Simulation summary

PET-OMat-S (machine-learned potential) gives FePd6In (P4/mmm) a heat of formation of -0.27 eV per atom.